Computed values

Calculations on a Ga atom (bonded to 4 O; 3.59 Å from the defect) at an O vacancy holding two H (charge +2; as one H on metal and a hydroxyl; the missing O was bonded to 2 In, 1 Ga and 1 Zn; nearest metals Ga at 1.9 Å, In at 2.2 Å, In at 2.6 Å, Zn at 2.6 Å and Zn at 3.5 Å) in amorphous InGaZnO4 with a low mass density of 4.75 g cm⁻³ with DFT-r2SCAN (remark: not checked against measurements; a learned potential made the glass; without the cell's charged background, about 0.2 eV higher per unit of positive charge; with the core hole its sign may differ) yield an initial-state Ga 1s core-level binding energy shift relative to the Ga average in the defect-free film of 0.15 eV and an initial-state ΔBE(Ga 1s) vs. the same atom without the defect of 0.12 eV.